compound & case & functional & smallest lutetium–iodine internuclear separation (central atom to ligand) [Å] & longest Lu–I distance from the central atom to a ligand [Å] & smallest ∠(I–Lu–I) [deg] & largest angle subtended at Lu by two I atoms [deg] \\
\hline
gaseous LuI3⁺ & doublet, cation of: lutetium triiodide & ωB97X-D3(BJ) & 2.640 & 2.752 & 72 & 119 \\